1. BiAs2SbSe3Te3, sheet: SevenNet-0+D3(BJ) (machine-learned potential) alloy formation energy referenced to the corresponding Bi$_3$SbSe$_3$Te$_3$ and As$_3$SbSe$_3$Te$_3$ sheets 9.497 meV per atom